Cu4S4SeSi2Te in No. 8 by GGA-PBEsol -> mean electron mass 0.29 electron masses